r2SCAN meta-GGA predicts that a neutral vacancy on the Sr sublattice in Sr2SnO4 (strontium orthostannate) (#55) (28-atom simulation cell) has a mean outward displacement of first-shell atoms from the defect site of 0.186 angstrom and a maximum host-atom displacement Δr_max of 0.433 angstrom.